Simulation summary

Calculations on Ti5Ge3 in I4/mcm with r2SCAN (remark: metallic, and in good metals electrons carry most of the heat) yield a bulk over shear modulus of 1.60, a longitudinal sound speed of 6.43 km/s, a transverse sound speed of 3.75 km/s, a mean sound speed of 4.16 km/s, a Debye temperature of 491 K and a minimum lattice thermal conductivity of 1.2 W/(m K).
Calculations on LaCoZn2 in Cmcm with r2SCAN (remark: metallic, and in good metals electrons carry most of the heat) yield a bulk over shear modulus of 2.15, a longitudinal sound speed of 4.04 km/s, a transverse sound speed of 2.16 km/s, a mean sound speed of 2.42 km/s, a Debye temperature of 272 K and a minimum lattice thermal conductivity of 0.66 W/(m K).
With r²SCAN+rVV10, we obtain for C16H14ClNO3S in P1 a bulk over shear modulus of 2.75, a longitudinal sound speed of 3.46 km/s, a transverse sound speed of 1.71 km/s, a mean sound speed of 1.92 km/s, a Debye temperature of 267 K and a minimum lattice thermal conductivity of 0.83 W/(m K).
With r²SCAN+U, we obtain for MgMnV(PO4)2F2 in P1 a bulk over shear modulus of 1.68, a longitudinal sound speed of 6.53 km/s, a transverse sound speed of 3.76 km/s, a mean sound speed of 4.18 km/s, a Debye temperature of 547 K and a minimum lattice thermal conductivity of 1.5 W/(m K).
With r2SCAN, we obtain for NaNd3GeS7 in P6_3 a bulk over shear modulus of 1.90, a longitudinal sound speed of 4.95 km/s, a transverse sound speed of 2.76 km/s, a mean sound speed of 3.07 km/s, a Debye temperature of 325 K and a minimum lattice thermal conductivity of 0.73 W/(m K).
With r2SCAN, we obtain for Ni2Pt3Zn in P4/mmm (remark: metallic, and in good metals electrons carry most of the heat) a bulk over shear modulus of 2.48, a longitudinal sound speed of 4.55 km/s, a transverse sound speed of 2.33 km/s, a mean sound speed of 2.61 km/s, a Debye temperature of 327 K and a minimum lattice thermal conductivity of 0.91 W/(m K).
Calculations on Ti5Al2Sn in I4/mmm with r2SCAN (remark: metallic, and in good metals electrons carry most of the heat) yield a bulk over shear modulus of 1.65, a longitudinal sound speed of 6.44 km/s, a transverse sound speed of 3.73 km/s, a mean sound speed of 4.14 km/s, a Debye temperature of 479 K and a minimum lattice thermal conductivity of 1.2 W/(m K).
Calculations on C12H8FeN10 in C2/m with r²SCAN+rVV10 yield a bulk over shear modulus of 4.47, a longitudinal sound speed of 4.01 km/s, a transverse sound speed of 1.66 km/s, a mean sound speed of 1.88 km/s, a Debye temperature of 252 K and a minimum lattice thermal conductivity of 0.82 W/(m K).
Calculations on GaAlN2 in Pmc2_1 with r2SCAN yield a bulk over shear modulus of 1.67, a longitudinal sound speed of 8.79 km/s, a transverse sound speed of 5.08 km/s, a mean sound speed of 5.63 km/s, a Debye temperature of 757 K and a minimum lattice thermal conductivity of 2.1 W/(m K).
With r2SCAN, we obtain for BaAg6Ga2 in P4/mmm (remark: metallic, and in good metals electrons carry most of the heat) a bulk over shear modulus of 3.18, a longitudinal sound speed of 3.41 km/s, a transverse sound speed of 1.60 km/s, a mean sound speed of 1.81 km/s, a Debye temperature of 196 K and a minimum lattice thermal conductivity of 0.49 W/(m K).
Calculations on Bi4Au3O12 in Im-3 with r2SCAN (remark: metallic, and in good metals electrons carry most of the heat) yield a bulk over shear modulus of 2.56, a longitudinal sound speed of 4.73 km/s, a transverse sound speed of 2.40 km/s, a mean sound speed of 2.69 km/s, a Debye temperature of 325 K and a minimum lattice thermal conductivity of 0.87 W/(m K).
With r²SCAN+rVV10, we obtain for Bi(NO3)3 in P21/c a bulk over shear modulus of 2.36, a longitudinal sound speed of 2.97 km/s, a transverse sound speed of 1.55 km/s, a mean sound speed of 1.73 km/s, a Debye temperature of 220 K and a minimum lattice thermal conductivity of 0.62 W/(m K).